Calculated properties

ErSCl in Pmmn, #59, nanosheet, 1 layer thick
functional: BEEF-vdW
magnetic moment: 1.00 μB per atom